Calculated properties

1. C3Br3N3 (C2/c), on the lattice of C3Cl3N3: rVV10 m_e* 1.52 m0
2. Pb₂LiCuS₂F₂ (P-4m2): HSE06 m_e* 0.37 m0
3. Zr₃TiO₈ (I-42m): optB88-vdW (remark: doubtful) m_e* 2.76 m0
4. spinel cadmium gallium oxide, at 4 GPa: GLLB-SC m_e* 0.27 m0
5. Ga₃Se₂S (P3m1), +1.5% biaxial strain in the (0001) plane, other dimensions held: rev-vdW-DF2 m_e* 0.12 m0
6. Sb4S3Se3, sheet, +1% biaxial strain in its plane: SCAN m_e* 0.21 m0
7. InGaS₃ (Cmc2₁), +2.4% biaxial strain in the (010) plane: rev-vdW-DF2 m_e* 0.16 m0
8. NaAg₃HfS₄ (Imm2): MS0 m_e* 0.39 m0
9. InGa₅B₂P₈ (R3m): r²SCAN (remark: doubtful: the gap is so narrow that the bands may be inverted) m_e* 0.23 m0
10. Hf₂GeSiO₈ (P-4m2), +1.5% biaxial strain in the (001) plane, other dimensions held: GGA-PBEsol m_e* 0.58 m0
11. C₆H₈O₄ (P1), at 4 GPa: r2SCAN+D3(BJ) (remark: doubtful) m_e* 2.36 m0
12. In₂NbSbO₈ (P2): GGA-PBEsol m_e* 0.37 m0
13. yttrium(III) phosphate (P6₂22): TASK m_e* 0.76 m0
14. C₆F₈O₄ (P-1), at 3 GPa: r2SCAN+D3(BJ) (remark: doubtful) m_e* 4.89 m0
15. Mg2SnO4 (C2/m): HSE06 m_e* 0.32 m0
16. C₁₀H₁₀O₄Te₂ (P-1): SG4 (remark: doubtful) m_e* 1.87 m0